Simulation summary

We ran LDA+U on MnS2O6F2 [P-3] and found that its largest atomic spin magnetic moment is 4.642 μB, its polycrystalline shear modulus in the Voigt-Reuss-Hill approximation is 17.28 GPa, its aggregate Young's modulus Y (VRH) is 43.97 GPa, its C11 is 54.42 GPa, its C12 is 10.81 GPa and its C13 is 27.32 GPa.
We ran hybrid DFT (HSE06) on a Zn atom occupying an In lattice site (ZnIn) in Ag3In [No. 194] (substitution level 1/6) and found that its DOS near E_F (about ±0.4 eV) is 0.277 states/eV per atom.
When a Pt atom occupying a Rh lattice site (PtRh) in Hf3Rh2In3 [No. 189] (substitution level 1/6) is calculated with vdW-DF-cx (remark: doubtful: it includes the strain energy of another functional's geometry), the energy of substitution is -0.4 eV.
We ran BEEF-vdW on a neutral B interstitial in ScTi2Pt9 [P4/mmm] (24-atom cell) and found that its DOS near E_F (about ±0.4 eV) is 0.839 states/eV per atom.
When a neutral vacant Te site (VTe) (site 2 of 2) in Rh2Te [No. 157] (simulation box of 27 atoms) is calculated with DFT (r2SCAN), the DOS near E_F (about ±0.4 eV) is 0.795 states/eV per atom.
When a (101) slab of ZrCo2Ni4 (approximately 11 Å thick, indexed in the ordered unit cell, with Pd on the outermost Ni sites) is calculated with hybrid DFT (HSE06), the net magnetic moment μ is 0.8 μ_B/atom.
When a (110) slab of Sc4FeAl3 [No. 123] (film thickness 11.3 Å) is calculated with DFT (r2SCAN), the DOS near E_F (about ±0.2 eV) is 0.710 states/eV per atom.
We ran hybrid DFT (HSE06) on Tl2ZrCl4Br2 [No. 12] and found that its calculated direct band gap is 4.297 eV and its hole eff. mass (directional harmonic avg.) is 1.577 m0.
We ran hybrid DFT (HSE06) on a Hf atom occupying a Ta lattice site (HfTa) in Ti5Ta [No. 189] (substitution level 1/6) and found that its DOS near E_F (about ±0.4 eV) is 0.927 states/eV per atom.
When Sc7BiO4S8 [No. 107] is calculated with DFT (LDA), the DOS near E_F (about ±0.4 eV) is 0.181 states/eV per atom.
When K2RuOsO2Cl8 [No. 2] is calculated with r2SCAN+D3(BJ), the net magnetic moment μ is 0.1 μ_B/atom.
We ran SevenNet-l3i5 (machine-learned potential) on Ba3CaRh8In4 [No. 166] and found that its ΔH_f is -0.3 eV atom⁻¹.
We ran hybrid DFT (HSE06) on neutral Si on the Bi site (SiBi) in a sheet of SiBiTe3 (30-atom cell, μ_i = μ_i(pure element)) (remark: doubtful: it includes the strain energy of another functional's geometry) and found that its defect formation enthalpy ΔH_f is 1.6 eV.
We ran vdW-DF2 on a neutral Se vacancy (site 2 of 3) in a sheet of In2Ga2Se3Te (32-atom cell) and found that its calculated largest gap near E_F is 0.937 eV and its calculated energy gap between occupied and unoccupied states is 0.937 eV.
When a neutral P vacancy (site 5 of 5) in In7P5Sb2 [R3m] (42-atom cell, from the pure elements) is calculated with MACE-MPA-0 (machine-learned potential), the defect formation enthalpy ΔH_f is 1.4 eV.
When a neutral vacant Sb site (VSb) in La6RhSb2 [No. 157] (simulation box of 27 atoms) is calculated with HISS, the DOS near E_F (about ±0.4 eV) is 0.971 states/eV per atom.
When a Co atom occupying a Ta lattice site (CoTa) in anti-CdI2-type Ta2C (substitution level 1/18) is calculated with PET-OMat-S (machine-learned potential), the energy of substitution is 2.0 eV.
When a (10-10) slab of InBiO2 (~9 Å thick, indexed on the ordered crystal's axes) is calculated with DFT (PBEsol), the a-axis length is 3.344 Å, the lattice constant b is 13.79 Å, the mean distance to the closest neighbouring atom is 2.212 Å and the vertical height h between the lowest and highest atoms is 7.767 Å.
We ran HSE06+D3 on MoW3S4Se4 [No. 6] and found that its calculated electronic band gap is 1.5 eV.
We ran hybrid DFT (HSE06) on an Al atom occupying an In lattice site (AlIn) in KInO2 [No. 166] (substitution level 1/7) (remark: doubtful: it includes the strain energy of another functional's geometry) and found that its energy of substitution is -2.7 eV.
When Ta3NbO6 [No. 2] is calculated with hybrid DFT (HSE06), the average distance between Ta and its 5 nearest neighbours is 2.092 Å.
When InAlO3 [No. 36] is calculated with r2SCAN+D3(BJ), the theoretical density is 5.215 g/cm3, the mean distance to the closest neighbouring atom is 1.842 Å, the a-axis length is 3.209 Å, the lattice parameter c is 5.090 Å and the average distance between Al and its 4 nearest neighbours is 1.787 Å.
We ran DFT (LDA) on a (0001) slab of Fe2Co3 (slab thickness ca. 8 Å, Miller indices {111} in the underlying cubic lattice, Mn substitution at the outermost Co positions) and found that its work function Φ is 3.9 eV.
We ran DFT (LDA) on SrMg2I6 [C2/m] (remark: doubtful: it includes the strain energy of another functional's geometry) and found that its ΔH_f is -1.7 eV atom⁻¹.
When a neutral Nb vacancy in TaNb2Mo2Si10 [Fmmm] (45-atom cell) is calculated with r2SCAN+rVV10, the DOS near E_F (about ±0.4 eV) is 0.323 states/eV per atom.
We ran hybrid DFT (HSE06) on a (110) slab of Fe4NiAl5 [No. 123] (film thickness 6.1 Å) (remark: doubtful) and found that its spin polarisation in the vicinity of the Fermi level is 18.31 %.
We ran DFT (LDA) on a (010) slab of W2GeSi3 [No. 71] (film thickness 11.9 Å) and found that its DOS near E_F (about ±0.2 eV) is 0.512 states/eV per atom.
When Ag5Sn [Cmmm] is calculated with hybrid DFT (HSE06), the calculated electronic band gap is 0.0 eV.
When 1T-TiSe2 is calculated with rVV10, the DOS near E_F (about ±0.4 eV) is 0.387 states/eV per atom.
When a (11-20) slab of Zr3C2 [No. 166] (film thickness 8.3 Å) is calculated with DFT (LDA), the work function Φ is 2.9 eV.
We ran hybrid DFT (HSE06) on a (110) slab of CdGeN2 [No. 122] (film thickness 6.9 Å) and found that its CBM depth below vacuum is 4.1 eV.
When Ni substituting for As in Sr5BiAs2 [Fmmm] (1 in 8) is calculated with DFT (r2SCAN), the a-axis length is 12.00 Å, the lattice constant b is 12.23 Å, the lattice parameter c is 14.82 Å, the avg. dopant–NN distance (8 neighbors) is 3.216 Å and the relative change in mean atomic volume is -1.259 %.